According to revPBE, Cu2SnMoTe6 (R3) has a density of states within about 0.2 eV of the Fermi energy of 0.564 states/eV per atom. According to DFT (LDA), orthorhombic AlPtRhFe (Pmmm, orthorhombic) has a density of states within about 0.2 eV of the Fermi energy of 1.001 states/eV per atom, an average electron speed at the Fermi level of 2.528 10⁵ m/s, a spin polarization near the Fermi level of -69.16 % and a largest local magnetic moment (spin contribution) of 2.836 μB. At the RPBE level, NiAl2 (I4/mmm) (+0.5% biaxial strain in the (001) plane) shows a density of states within about 0.2 eV of the Fermi energy of 0.264 states/eV per atom, an average electron speed at the Fermi level of 8.089 10⁵ m/s, an elastic strain energy of 0.700 meV atom⁻¹ and a direction-averaged in-plane stress σip (positive for tension) of 1.012 GPa. According to WC, rammelsbergite (NiAs2) (+1.6% biaxial strain parallel to (001)) has a density of states within about 0.2 eV of the Fermi energy of 0.425 states/eV per atom, an elastic strain energy of 4.465 meV atom⁻¹ and a direction-averaged in-plane stress σip (positive for tension) of 2.546 GPa. According to DFT-PBE, tetragonal InLaSb (I4_1md, tetragonal) (at 2 GPa) has a density of states within about 0.2 eV of the Fermi energy of 0.401 states/eV per atom. According to rev-vdW-DF2, B2NAs (P-3m1) (on the lattice of B2NP) has a density of states within about 0.2 eV of the Fermi energy of 0.191 states/eV per atom. At the r²SCAN+D3(BJ) level, tetragonal GaCuBTe4 (I-4, tetragonal) shows a density of states within about 0.2 eV of the Fermi energy of 0.382 states/eV per atom. At the DFT (LDA) level, AuInO2 (P4/mmm) shows a density of states within about 0.2 eV of the Fermi energy of 0.406 states/eV per atom and an average electron speed at the Fermi level of 2.977 10⁵ m/s. According to r²SCAN+rVV10, monoclinic NbTe2 (under biaxial strain of +1.6% in the (001) plane, other dimensions fixed) has a density of states within about 0.2 eV of the Fermi energy of 0.403 states/eV per atom. At the MS2 level, HfRuN2 (P-6m2) (on the lattice of HfZrN2) shows a density of states within about 0.2 eV of the Fermi energy of 0.761 states/eV per atom. At the r²SCAN+rVV10 level, orthorhombic GaCd (Pnma, orthorhombic) shows a density of states within about 0.2 eV of the Fermi energy of 0.335 states/eV per atom. At the DFT-PBEsol level, hexagonal YTe (P-6m2, hexagonal) shows a density of states within about 0.2 eV of the Fermi energy of 1.321 states/eV per atom and an average electron speed at the Fermi level of 2.726 10⁵ m/s. At the PBE+D3(BJ) level, SbNbAs2F2 (P-6m2) shows a density of states within about 0.2 eV of the Fermi energy of 0.296 states/eV per atom. At the DFT-PBE level, orthorhombic NiFeB2 (Amm2, orthorhombic) shows a density of states within about 0.2 eV of the Fermi energy of 0.389 states/eV per atom, an average electron speed at the Fermi level of 3.453 10⁵ m/s, a spin polarization near the Fermi level of 9.07 % and a largest local magnetic moment (spin contribution) of 1.189 μB. At the DFT-PBEsol level, hexagonal Ni2AsBi (P-6m2, hexagonal) (-1.5% biaxial strain parallel to (0001)) shows a density of states within about 0.2 eV of the Fermi energy of 0.571 states/eV per atom, an average electron speed at the Fermi level of 5.822 10⁵ m/s, an elastic strain energy of 2.608 meV atom⁻¹ and a direction-averaged in-plane stress σip (positive for tension) of -1.650 GPa. According to DFT-PBEsol, tetragonal HfMg2SiP4 (I-4, tetragonal) (at 10 GPa) has a density of states within about 0.2 eV of the Fermi energy of 0.419 states/eV per atom. According to DFT-PBEsol, tetragonal Zr2Ge2PCl (P4mm, tetragonal) (remark: doubtful) has a density of states within about 0.2 eV of the Fermi energy of 0.194 states/eV per atom. At the DFT-PBEsol level, rhombohedral HgPbSeTe (R3m, rhombohedral) (at 0.5 GPa) shows a density of states within about 0.2 eV of the Fermi energy of 0.287 states/eV per atom and an average electron speed at the Fermi level of 6.031 10⁵ m/s. At the DFT-PBE level, Hg2AsBr (P3m1) shows a density of states within about 0.2 eV of the Fermi energy of 0.148 states/eV per atom. According to WC, cubic perovskite NbSrO3 (remark: doubtful) has a density of states within about 0.2 eV of the Fermi energy of 0.248 states/eV per atom. At the DFT (r2SCAN) level, rock-salt CdTe (Fm-3m) shows a density of states within about 0.2 eV of the Fermi energy of 0.339 states/eV per atom and an average electron speed at the Fermi level of 5.114 10⁵ m/s. At the DFT (LDA) level, trigonal W2TaCN2 (P3m1, trigonal) shows a density of states within about 0.2 eV of the Fermi energy of 0.335 states/eV per atom. According to DFT-PBEsol, Mg2Al5 (I4/mmm) (on the lattice of In2Al5) has a density of states within about 0.2 eV of the Fermi energy of 0.400 states/eV per atom. At the DFT-PBEsol level, Fe6CoPt (P4/mmm) shows a density of states within about 0.2 eV of the Fermi energy of 0.637 states/eV per atom, a spin polarization near the Fermi level of -38.57 % and a largest local magnetic moment (spin contribution) of 2.691 μB. According to DFT-PBEsol, orthorhombic CoAgFe2 (Cmmm, orthorhombic) (constrained to the Fe2RhCo lattice) has a density of states within about 0.2 eV of the Fermi energy of 0.700 states/eV per atom, a spin polarization near the Fermi level of -53.33 % and a largest local magnetic moment (spin contribution) of 2.629 μB. According to DFT (LDA), Hg (P6/mmm) (+1.6% uniaxial strain along [0001]) (remark: doubtful) has a density of states within about 0.2 eV of the Fermi energy of 0.171 states/eV per atom. According to DFT-PBEsol, Cr2SbTe (P-6m2) (+2.4% biaxial strain in the (0001) plane) has a density of states within about 0.2 eV of the Fermi energy of 0.571 states/eV per atom, an average electron speed at the Fermi level of 4.202 10⁵ m/s, a spin polarization near the Fermi level of 30.61 %, a largest local magnetic moment (spin contribution) of 2.991 μB, an elastic strain energy of 10.53 meV atom⁻¹ and a direction-averaged in-plane stress σip (positive for tension) of 3.456 GPa. According to DFT-PBEsol, tetragonal Ni5Pt2Fe (P4/mmm, tetragonal) (under biaxial strain of +1.5% in the (001) plane, other dimensions fixed) has a density of states within about 0.2 eV of the Fermi energy of 1.290 states/eV per atom, a spin polarization near the Fermi level of -60.04 %, a largest local magnetic moment (spin contribution) of 2.951 μB, an elastic strain energy of 7.690 meV atom⁻¹ and a direction-averaged in-plane stress σip (positive for tension) of 6.966 GPa. At the DFT-PBE level, monoclinic NiPtIr2Si4 (Pm, monoclinic) (+2.4% biaxial strain parallel to (100)) shows a density of states within about 0.2 eV of the Fermi energy of 0.171 states/eV per atom. At the LAK level, tetragonal VCuKN2 (P-4m2, tetragonal) shows a density of states within about 0.2 eV of the Fermi energy of 0.148 states/eV per atom, a spin polarization near the Fermi level of 99.98 % and a largest local magnetic moment (spin contribution) of 1.116 μB. At the DFT (r2SCAN) level, La2TiNiO6 (P4/mmm) shows a density of states within about 0.2 eV of the Fermi energy of 0.058 states/eV per atom and a spin polarization near the Fermi level of 43.12 %. At the DFT-PBEsol level, orthorhombic CuPbBaO3 (Imm2, orthorhombic) (at 2.5 GPa) shows a density of states within about 0.2 eV of the Fermi energy of 0.120 states/eV per atom.